Calculated properties

| Crystal | Space group | System | Theory | Remark | Surface formation energy [J/m2] |
|---|---|---|---|---|---|
| monoclinic TaAs2 (tantalum diarsenide) | C2/m, monoclinic | (001) surface, 20.2 Å film | GGA-PBEsol | - | 2.07 |
| phenacite-type trigermanium tetranitride(0001) | - | 6.2 Å film | PET-OMat-S (machine-learned potential) | - | 1.88 |
| orthorhombic ordered TaAs0.5P0.5(010) | Imm2, orthorhombic | 5.1 Å film | GGA-PBEsol | - | 2.90 |
| cubic Ga3Ti(111) | Pm-3m, cubic | 4.5 Å film | WC | doubtful: it includes the strain energy of another functional's geometry | 1.05 |
| HfSiO4 | P-421m | (100) surface, 6.7 Å film | revTPSS | doubtful: it includes the strain energy of another functional's geometry | 0.80 |
| 2-manganese tetraphosphide(010) | - | 16.3 Å film | MACE-MPA-0 (machine-learned potential) | - | 0.76 |
| orthorhombic CoMnSi(010) | - | 3.6 Å film | LDA | doubtful: it includes the strain energy of another functional's geometry | 2.95 |
| eta2-AlCu(100) | - | 3.9 Å film | GGA-PBEsol | - | 1.54 |